{"formula": "Mg3Y4Ga", "sg": "#123", "case": "Ag at the Mg position (next to 6 Mg and 8 Y), 1 out of 12", "xc": "r2SCAN meta-GGA", "substitution energy E_sub [eV]": -0.21}
{"formula": "Mg3V2O8", "sg": "#64", "case": "Ga at the Mg position (site 2 of 2), 1 out of 6", "xc": "r2SCAN meta-GGA", "substitution energy E_sub [eV]": 3.34}
{"formula": "antiperovskite Sc3InN", "sg": "#221", "case": "W at the In position, 1 out of 8", "xc": "WC", "remark": "doubtful: it includes the strain energy of another functional's geometry", "substitution energy E_sub [eV]": 3.41}
{"formula": "Ca3ZnO", "sg": "#166", "case": "N at the O position, 1 out of 7", "xc": "r2SCAN meta-GGA", "substitution energy E_sub [eV]": 3.53}
{"formula": "Co2NiAg", "sg": "I4/mmm", "case": "Li substituting for Ag, 1 in 9", "xc": "PET-OMat-S (machine-learned potential)", "substitution energy E_sub [eV]": -0.73}
{"formula": "Cu3Au-type Pd3Sn", "case": "Ti at the Sn position, 1 out of 8", "xc": "optB88-vdW", "remark": "doubtful: it includes the strain energy of another functional's geometry", "substitution energy E_sub [eV]": -0.69}
{"formula": "Sc5Si6", "sg": "#10", "case": "Ti at the Sc position (site 2 of 3), 1 out of 20", "xc": "HSE06 hybrid DFT", "substitution energy E_sub [eV]": 0.40}
{"formula": "Hf2Cu2Ga", "sg": "#127", "case": "Sn at the Ga position, 1 out of 6", "xc": "GGA-PBEsol", "substitution energy E_sub [eV]": -0.15}
{"formula": "In4Sn3O12", "sg": "#1", "case": "Mg at the In position (site 3 of 4), 1 out of 8", "xc": "r2SCAN meta-GGA", "substitution energy E_sub [eV]": 0.03}
{"formula": "Ti12ZnGa3", "sg": "#123", "case": "Ge at the Ga position (site 2 of 2), 1 out of 6", "xc": "r2SCAN meta-GGA", "substitution energy E_sub [eV]": -0.34}
{"formula": "Zr6CI12", "sg": "R-3", "case": "Br substituting for I (3-fold site), 1 in 24", "xc": "DFT-LDA", "remark": "doubtful: it includes the strain energy of another functional's geometry", "substitution energy E_sub [eV]": -0.51}
{"formula": "1T-TiS2", "case": "Ag at the Ti position, 1 out of 9", "xc": "MACE-MPA-0+D3(BJ) (machine-learned potential)", "substitution energy E_sub [eV]": 5.32}
{"formula": "CaAgTaS4", "sg": "#63", "case": "La at the Ca position, 1 out of 4", "xc": "r2SCAN meta-GGA", "substitution energy E_sub [eV]": 0.33}
{"formula": "Ca2MgPd3As4", "sg": "#115", "case": "Au at the Pd position (4-fold site), 1 out of 12", "xc": "TM", "remark": "doubtful: it includes the strain energy of another functional's geometry", "substitution energy E_sub [eV]": 0.54}
{"formula": "B20 PtAl", "sg": "#198", "case": "Ir at the Al position, 1 out of 32", "xc": "WC", "remark": "doubtful: it includes the strain energy of another functional's geometry", "substitution energy E_sub [eV]": 3.26}
{"formula": "NiB", "sg": "Cmcm", "case": "F substituting for B, 1 in 12", "xc": "GGA-PBEsol", "substitution energy E_sub [eV]": 0.83}
{"formula": "CaAl2SiO6", "sg": "#9", "case": "Ge at the Al position (4-fold site), 1 out of 8", "xc": "MACE-MPA-0 (machine-learned potential)", "substitution energy E_sub [eV]": 3.95}
{"formula": "Cs2NbSeCl5", "sg": "#107", "case": "S at the Se position, 1 out of 4", "xc": "r2SCAN meta-GGA", "substitution energy E_sub [eV]": -0.38}
{"formula": "delafossite AgAlO2", "sg": "R-3m", "case": "Sb substituting for Al, 1 in 16", "xc": "WC", "remark": "doubtful: it includes the strain energy of another functional's geometry", "substitution energy E_sub [eV]": 7.63}
{"formula": "La3Co3Sb", "sg": "#176", "case": "Ge at the Sb position, 1 out of 4", "xc": "r2SCAN meta-GGA", "remark": "doubtful: the cells may differ in a second way, such as a distortion that only some of them made, so their differences needn't come from the stated change", "substitution energy E_sub [eV]": 0.92}
{"formula": "PdIn", "sg": "#221", "case": "Sc at the In position, 1 out of 16", "xc": "r2SCAN meta-GGA", "substitution energy E_sub [eV]": -1.26}
{"formula": "CuAu-type NiPt", "case": "Ga at the Pt position, 1 out of 16", "xc": "BEEF-vdW", "remark": "doubtful: it includes the strain energy of another functional's geometry", "substitution energy E_sub [eV]": -0.91}
{"formula": "Hf2Ti3Rh", "sg": "#166", "case": "Co at the Rh position, 1 out of 4", "xc": "vdW-DF2", "substitution energy E_sub [eV]": 0.87}
{"formula": "Ga4Al3N7", "sg": "#8", "case": "Zn at the Ga position (site 4 of 4), 1 out of 8", "xc": "r2SCAN meta-GGA", "substitution energy E_sub [eV]": 2.71}
{"formula": "WSn3S4Se4", "sg": "#160", "case": "Cl at the S position (next to 3 Sn), 1 out of 8", "xc": "r²SCAN+SOC", "remark": "doubtful: it includes the strain energy of another functional's geometry", "substitution energy E_sub [eV]": -1.31}
{"formula": "Li2CoGeS4", "sg": "Pc", "case": "As substituting for S (site 1 of 4), 1 in 16", "xc": "HSE06 hybrid DFT", "substitution energy E_sub [eV]": 2.52}
{"formula": "Si5C", "sg": "#10", "case": "Sb at the Si position (site 3 of 5), 1 out of 20", "xc": "r2SCAN meta-GGA", "substitution energy E_sub [eV]": 0.95}
{"formula": "HfTi3C2As2", "sg": "#156", "case": "W at the Ti position (site 1 of 3), 1 out of 12", "xc": "GGA-PBEsol", "substitution energy E_sub [eV]": 1.14}
{"formula": "SbAsS3", "sg": "#62", "case": "Cl at the S position (2-fold site), 1 out of 24", "xc": "DFT-LDA", "remark": "doubtful: it includes the strain energy of another functional's geometry", "substitution energy E_sub [eV]": 0.59}
{"formula": "Ti4WCo3", "sg": "#123", "case": "Zr at the Ti position (next to 4 Co, 6 Ti and 4 W), 1 out of 16", "xc": "BEEF-vdW", "remark": "doubtful: it includes the strain energy of another functional's geometry", "substitution energy E_sub [eV]": 0.56}
{"formula": "CsPbInCl6", "sg": "#149", "case": "Al at the Pb position, 1 out of 6", "xc": "r2SCAN meta-GGA", "remark": "doubtful: it includes the strain energy of another functional's geometry", "substitution energy E_sub [eV]": 0.18}
{"formula": "K2NaIrH6", "sg": "#225", "case": "Pt at the Ir position, 1 out of 4", "xc": "MS2", "remark": "doubtful: it includes the strain energy of another functional's geometry", "substitution energy E_sub [eV]": 0.91}